Simulation summary

[r²SCAN] Ta₈Rh (space group I4/mmm): lattice constant a = 9.713 Å, lattice constant c = 3.327 Å, density = 16.40 g/cm³, mean distance to the nearest neighbour = 2.816 Å, shortest distance between two atoms = 2.811 Å
[r²SCAN] Sc₂Ir₃Ga (space group P3̄m1): lattice constant a = 4.441 Å, lattice constant c = 10.90 Å, density = 13.13 g/cm³, mean distance to the nearest neighbour = 2.687 Å, shortest distance between two atoms = 2.668 Å
[r²SCAN] LaTiNO₂ (space group I2₁2₁2₁): lattice constant a = 5.615 Å, lattice constant b = 5.631 Å, lattice constant c = 7.784 Å
[r²SCAN] BaSb₂B₂O₇ (space group R32), Al-on-B substitution, substituted fraction x = 1/6: lattice constant a = 5.154 Å, lattice constant c = 22.34 Å, mean distance from the doped site to its 4 nearest neighbours = 1.742 Å, change in volume per atom = 3.531 %
[HSE] MgZrTiO5 (space group Cmc21), N substituting for O (site 5 of 5), 10% N: lattice constant a = 3.831 Å, lattice constant b = 10.10 Å, lattice constant c = 10.33 Å, mean distance from the doped site to its 3 nearest neighbours = 2.166 Å, change in volume per atom = 1.511 %
[r²SCAN] stannite-type copper cobalt tin sulfide, Pb-on-Cu substitution, substituted fraction x = 1/8: lattice constant a = 5.431 Å, lattice constant c = 10.98 Å, mean distance from the doped site to its 4 nearest neighbours = 2.736 Å, change in volume per atom = 4.747 %
[r²SCAN] Cu2HgSiS4 (space group Pmn21), Pb substituting for Hg, 1 in 4: lattice constant a = 7.795 Å, lattice constant b = 6.395 Å, lattice constant c = 6.273 Å, mean distance from the doped site to its 4 nearest neighbours = 2.813 Å, change in volume per atom = 1.714 %
[r2SCAN+D3(BJ)] beta-arsenic telluride, Bi-on-Te substitution (6-fold site), substituted fraction x = 1/21: lattice constant a = 4.046 Å, lattice constant c = 29.46 Å, mean distance from the doped site to its 6 nearest neighbours = 2.940 Å, change in volume per atom = -1.000 %
[r²SCAN] Ru₇B₃ (space group P6₃mc), O-on-B substitution, substituted fraction x = 1/12: lattice constant a = 7.451 Å, lattice constant c = 4.737 Å, mean distance from the doped site to its 6 nearest neighbours = 2.369 Å, change in volume per atom = 0.850 %
[GGA-PBEsol] PdAu₂Cu₂Zn₂, (001) slab, slab thickness of about 12 Å, surface indexed in the ordered cell: lattice constant a = 3.700 Å, lattice constant b = 8.520 Å, mean distance to the nearest neighbour = 2.625 Å, height between the outermost atoms = 11.35 Å
[r²SCAN] Sc₄In₃AlN₈ (space group R3m), Hf-on-Sc substitution (site 1 of 4), doped with 25% hafnium: lattice constant a = 3.191 Å, lattice constant c = 62.84 Å, mean distance from the doped site to its 6 nearest neighbours = 2.250 Å, change in volume per atom = 0.792 %
[r2SCAN+D3(BJ)] NbVO5 (space group C2/m), Sn substituting for Nb, 1 in 6 (remark: doubtful: a label or description may not fit the structure that was computed): lattice constant a = 10.23 Å, lattice constant b = 3.716 Å, lattice constant c = 10.89 Å
[r²SCAN] TaIr (space group Pmma), Mo-on-Ta substitution (site 2 of 2), substituted fraction x = 1/12: lattice constant a = 13.75 Å, lattice constant b = 2.849 Å, lattice constant c = 4.828 Å, mean distance from the doped site to its 12 nearest neighbours = 2.800 Å, change in volume per atom = -0.620 %
[r²SCAN] Sr₂Ru₂As₂N (space group C2/m), Ge-on-As substitution, substituted fraction x = 1/8: lattice constant a = 11.50 Å, lattice constant b = 4.011 Å, lattice constant c = 7.236 Å, mean distance from the doped site to its 3 nearest neighbours = 2.460 Å, change in volume per atom = 0.088 %
[r²SCAN] pyrite-type SnO2 (space group Pa-3), H substituting for O, 1 in 16: lattice constant a = 5.133 Å, mean distance from the doped site to its 3 nearest neighbours = 2.132 Å, change in volume per atom = 1.899 %
[GGA-PBEsol] WPt5Zn4 (space group P4/mmm): lattice constant a = 2.793 Å, lattice constant c = 18.22 Å, density = 16.59 g/cm³, mean distance to the nearest neighbour = 2.679 Å, shortest distance between two atoms = 2.655 Å
[GGA-PBEsol] FeCo2Ni (space group P3m1) (remark: doubtful): lattice constant a = 2.451 Å, lattice constant c = 23.88 Å
[r²SCAN] CoPt₄Ni₃Si₈ (space group Pm): lattice constant a = 5.328 Å, lattice constant b = 3.465 Å, lattice constant c = 11.63 Å
[r²SCAN] Zr3ZnIn2 (space group P4/mmm): lattice constant a = 3.114 Å, lattice constant c = 12.82 Å
[r²SCAN] Ni₃O₄ (space group Cmmm) (remark: not the ground state; doubtful): lattice constant a = 5.839 Å, lattice constant b = 7.884 Å, lattice constant c = 2.854 Å
[r²SCAN] MgCd₂HgTe₄ (space group I4̄2m), Ga-on-Hg substitution, substituted fraction x = 1/4: lattice constant a = 6.562 Å, lattice constant c = 12.99 Å, mean distance from the doped site to its 4 nearest neighbours = 2.797 Å, change in volume per atom = -0.043 %
[rVV10] VSn₄S₅Se₅ (space group P3m1): lattice constant a = 3.774 Å, lattice constant c = 29.44 Å
[HSE] barium manganese fluoride (BaMnF₄) (space group Cmc2₁), Ni-on-Mn substitution, substituted fraction x = 1/4 (remark: not the ground state): lattice constant a = 4.192 Å, lattice constant b = 15.05 Å, lattice constant c = 6.019 Å, mean distance from the doped site to its 6 nearest neighbours = 2.024 Å, change in volume per atom = -2.480 %
[r²SCAN] CoPtNi₃Al₃ (space group P4mm): lattice constant a = 2.832 Å, lattice constant c = 11.83 Å, density = 8.942 g/cm³, mean distance to the nearest neighbour = 2.450 Å, shortest distance between two atoms = 2.405 Å